Calculated properties

crystal; space group; theory; remark; result
GaIn4P5; I-4; LDA; -; V/N 23.8 Å3/atom
CsK3S2; P-4m2; PBEsol; -; low-frequency dielectric constant 6.9
AuInNi2; I-4m2; PBEsol; -; resistivity ρ at 300 K 8.1 micro-ohm cm
Pt2S2SeTe5Zr2; Cm; r2SCAN; -; DOS near E_F (about ±0.4 eV) 0.238 states/eV per atom
SSc2Te; P6_3/mmc; PET-MAD-S 1.6 (machine-learned potential); without LO-TO splitting; highest optical phonon frequency at Γ 334 cm⁻¹
CaGd2InS; P4/mmm; HSE06; not the ground state; "DOS near E_F (about ±0.2 eV) 0.308 states/eV per atom; spin polarisation near the Fermi level 37.70 %; Voigt–Reuss–Hill shear modulus 34.10 GPa; E_VRH 84.71 GPa; single-crystal elastic constant C11 148.6 GPa; single-crystal elastic constant C12 15.55 GPa"
C6MoTa3V2; P4mm; PET-OMat-S (machine-learned potential); -; "single-crystal elastic constant C44 139.3 GPa; VRH Poisson's ratio 0.258; longitudinal wave speed c_L in a polycrystal 7.032 km/s; transverse acoustic velocity v_T in polycrystalline form 4.016 km/s; Debye characteristic temperature from elastic data 607.0 K"
Au2Ga2SSe3; C2; WC; doubtful: it includes the strain energy of another functional's geometry; E_f -0.32 eV/atom